Calculated properties

[r2SCAN] Zr5Sc3N in No. 156 (remark: the magnetic order is undecided): magnetization M = 0.2 μB/atom
[r2SCAN] ZnHg2LaBa2 in No. 123: magnetization M = 0.0 μB/atom
[HSE06] SrGe4O9 in No. 150: magnetization M = 0.0 μB/atom
[PBEsol] AlNi2Ti3 in No. 227: magnetization M = 0.0 μB/atom